At the harmonic transition-state theory on RPBE//rev-vdW-DF2 level, C2H4* ⟶ CH2CH* + H* at the Si-terminated (011) facet of IrSi (lattice constants b < a < c) shows a log10 of the forward rate constant in s⁻¹ (200 °C) of 5.8, a log10 of the forward rate constant in s⁻¹ (300 °C) of 7.1, a log10 of the forward rate constant in s⁻¹ (400 °C) of 7.9, a log10 of the backward rate constant in s⁻¹ (300 °C, per site at unit coverages) of 8.2 and a log10 of the reaction probability per collision from the gas (300 °C) of -6.4.
According to harmonic transition-state theory on r²SCAN+rVV10//rev-vdW-DF2, CHCCHCCCHCHO* dissociation to CHCCHCCCHCO* + H* at the (10-11) surface of ruthenium (remark: the same calculation in rev-vdW-DF2 missed its lab check on barriers) has a log10 of the forward rate constant in s⁻¹ (200 °C) of 13.0, a log10 of the forward rate constant in s⁻¹ (300 °C) of 13.1, a log10 of the forward rate constant in s⁻¹ (400 °C) of 13.1, a log10 of the backward rate constant in s⁻¹ (300 °C, per site at unit coverages) of 6.2 and a log10 of the reaction probability per collision from the gas (300 °C) of 0.0.
According to harmonic transition-state theory on rev-vdW-DF2, the reaction Mo(OH)F4* + H* → MoF4* + H2O* on Mo(110) (remark: this method missed its lab check on barriers; a lower path, on which other bonds change too, may exist) has a log10 of the forward rate constant in s⁻¹ (200 °C, per site at unit coverages) of -5.3, a log10 of the forward rate constant in s⁻¹ (300 °C, per site at unit coverages) of -2.0 and a log10 of the forward rate constant in s⁻¹ (400 °C, per site at unit coverages) of 0.3.
At the harmonic transition-state theory on RPBE//rev-vdW-DF2 level, the reaction Ni(CH2CHCH2)* → Ni(CH2CHCH)* + H* on Ni/Si-terminated NiSi(111) (remark: the barrier may be too low, as DFT didn't follow the whole path) shows a log10 of the forward rate constant in s⁻¹ (200 °C) of -0.3, a log10 of the forward rate constant in s⁻¹ (300 °C) of 2.1, a log10 of the forward rate constant in s⁻¹ (400 °C) of 3.7 and a log10 of the backward rate constant in s⁻¹ (300 °C, per site at unit coverages) of 1.5.
At the harmonic transition-state theory on r²SCAN+rVV10//rev-vdW-DF2 level, dissociation of adsorbed AlBrI3 into AlI3* and Br* on Al-terminated Al3Ta(110) (remark: the same calculation in rev-vdW-DF2 missed its lab check on barriers; a bond is so stretched that an adsorbate may be little more than its pieces) shows a log10 of the forward rate constant in s⁻¹ (200 °C) of 11.6, a log10 of the forward rate constant in s⁻¹ (300 °C) of 11.7 and a log10 of the forward rate constant in s⁻¹ (400 °C) of 11.7.
According to harmonic transition-state theory on optB88-vdW//rev-vdW-DF2, the reaction Ta(N(CH3)2)(NH3)* → Ta(HN(CH3)2)(NH2)* on N-terminated ε-TaN(10-11) (remark: the same calculation in rev-vdW-DF2 missed its lab check on barriers) has a log10 of the forward rate constant in s⁻¹ (200 °C) of 3.5, a log10 of the forward rate constant in s⁻¹ (300 °C) of 5.1, a log10 of the forward rate constant in s⁻¹ (400 °C) of 6.2 and a log10 of the backward rate constant in s⁻¹ (300 °C) of 4.2.
According to harmonic transition-state theory on RPBE//rev-vdW-DF2, the reaction Al(iPr-amd)(CH3)* → Al(iPr-amd)* + CH3* on Al/Co-terminated CoAl(110) (iPr-amd: N,N'-diisopropylacetamidinate) (remark: no saddle, as the path falls straight to the products) has a log10 of the forward rate constant in s⁻¹ (200 °C) of 13.0, a log10 of the forward rate constant in s⁻¹ (300 °C) of 13.1, a log10 of the forward rate constant in s⁻¹ (400 °C) of 13.1 and a log10 of the backward rate constant in s⁻¹ (300 °C, per site at unit coverages) of 5.6.
At the harmonic transition-state theory on RPBE//rev-vdW-DF2 level, the reaction IrCl* → Ir* + Cl* on Ir(111) precovered with 5.8 I per nm² (1.03 nm² cell) shows a log10 of the forward rate constant in s⁻¹ (200 °C) of 4.7, a log10 of the forward rate constant in s⁻¹ (300 °C) of 6.0, a log10 of the forward rate constant in s⁻¹ (400 °C) of 7.0 and a log10 of the backward rate constant in s⁻¹ (300 °C, per site at unit coverages) of 5.6.
According to harmonic transition-state theory on rev-vdW-DF2, the reaction CH3OH* + Cl* → CH3O* + HCl* on the Ni(111) surface (remark: this method missed its lab check on barriers) has a log10 of the forward rate constant in s⁻¹ (200 °C, per site at unit coverages) of 1.0, a log10 of the forward rate constant in s⁻¹ (300 °C, per site at unit coverages) of 3.1, a log10 of the forward rate constant in s⁻¹ (400 °C, per site at unit coverages) of 4.7 and a log10 of the backward rate constant in s⁻¹ (300 °C, per site at unit coverages) of 10.7.
According to harmonic transition-state theory on rev-vdW-DF2, N–O bond scission of NO* to N* + O* over the Al/Ni termination of NiAl(110) (remark: this method missed its lab check on barriers) has a log10 of the forward rate constant in s⁻¹ (200 °C) of 10.4, a log10 of the forward rate constant in s⁻¹ (300 °C) of 10.8, a log10 of the forward rate constant in s⁻¹ (400 °C) of 11.1 and a log10 of the backward rate constant in s⁻¹ (300 °C, per site at unit coverages) of -11.2.
According to harmonic transition-state theory on RPBE//rev-vdW-DF2, cyclo[C(CHCH2)CHCHCHCH]* to cyclo[C(CCH2)CHCHCHCH]* + H* over Ni-terminated δ-Ni2Si(100) (axes b < a < c) has a log10 of the forward rate constant in s⁻¹ (200 °C) of 0.6, a log10 of the forward rate constant in s⁻¹ (300 °C) of 2.7, a log10 of the forward rate constant in s⁻¹ (400 °C) of 4.3 and a log10 of the backward rate constant in s⁻¹ (300 °C, per site at unit coverages) of 10.3.
At the harmonic transition-state theory on RPBE//rev-vdW-DF2 level, the reaction CHCHC* → CCHC* + H* on Rh(111) precovered with 4.0 CH3C per nm² (1.01 nm² cell) shows a log10 of the forward rate constant in s⁻¹ (200 °C) of 7.3, a log10 of the forward rate constant in s⁻¹ (300 °C) of 8.3, a log10 of the forward rate constant in s⁻¹ (400 °C) of 9.1 and a log10 of the backward rate constant in s⁻¹ (300 °C, per site at unit coverages) of 8.5.
According to harmonic transition-state theory on rev-vdW-DF2, the reaction TiF* + H* → Ti* + HF* on Al-terminated γ-TiAl(110) (remark: this method missed its lab check on barriers; the saddle is only one stage's, and another may be higher; DFT didn't follow the whole path) has a log10 of the forward rate constant in s⁻¹ (200 °C, per site at unit coverages) of -13.9, a log10 of the forward rate constant in s⁻¹ (300 °C, per site at unit coverages) of -9.1, a log10 of the forward rate constant in s⁻¹ (400 °C, per site at unit coverages) of -5.8 and a log10 of the backward rate constant in s⁻¹ (300 °C, per site at unit coverages) of 12.3.
According to harmonic transition-state theory on r²SCAN+rVV10//rev-vdW-DF2, the reaction SiH3I* → SiH3* + I* on Si-terminated C54-TiSi2(111) precovered with 15.4 Si per nm² (1.36 nm² cell) (remark: the same calculation in rev-vdW-DF2 missed its lab check on clean surfaces' barriers; the surface itself rearranges; the layer is metastable) has a log10 of the forward rate constant in s⁻¹ (200 °C) of 8.1, a log10 of the forward rate constant in s⁻¹ (300 °C) of 8.8, a log10 of the forward rate constant in s⁻¹ (400 °C) of 9.3 and a log10 of the reaction probability per collision from the gas (300 °C) of -2.9.
At the harmonic transition-state theory on RPBE//rev-vdW-DF2 level, the reaction SiH3N(C(CH3)(NCH3))(CH3)* → SiH2N(C(CH3)(NCH3))(CH3)* + H* on Co/Si-terminated CoSi(100) (remark: it probably has a faster way to split) shows a log10 of the forward rate constant in s⁻¹ (200 °C) of 12.9, a log10 of the forward rate constant in s⁻¹ (300 °C) of 13.0, a log10 of the forward rate constant in s⁻¹ (400 °C) of 13.0, a log10 of the backward rate constant in s⁻¹ (300 °C, per site at unit coverages) of 11.1 and a log10 of the reaction probability per collision from the gas (300 °C) of 0.0.
According to harmonic transition-state theory on optB88-vdW//rev-vdW-DF2, the reaction TiCl2* + H* → TiCl* + HCl* on Si-terminated TiSi(210) (axes b < c < a) (remark: the same calculation in rev-vdW-DF2 missed its lab check on barriers; a stray imaginary mode, so a lower structure may lie near; no saddle was found on the path) has a log10 of the forward rate constant in s⁻¹ (200 °C, per site at unit coverages) of -12.0, a log10 of the forward rate constant in s⁻¹ (300 °C, per site at unit coverages) of -7.0, a log10 of the forward rate constant in s⁻¹ (400 °C, per site at unit coverages) of -3.5 and a log10 of the backward rate constant in s⁻¹ (300 °C, per site at unit coverages) of 12.5.
At the harmonic transition-state theory on optB88-vdW//rev-vdW-DF2 level, *SiH3F → *SiH3 + *F on t-WSi2(112) (tetragonal phase, Si-terminated) (remark: the same calculation in rev-vdW-DF2 missed its lab check on barriers) shows a log10 of the forward rate constant in s⁻¹ (200 °C) of 4.5, a log10 of the forward rate constant in s⁻¹ (300 °C) of 5.6, a log10 of the forward rate constant in s⁻¹ (400 °C) of 6.4, a log10 of the backward rate constant in s⁻¹ (300 °C, per site at unit coverages) of -4.5 and a log10 of the reaction probability per collision from the gas (300 °C) of -6.6.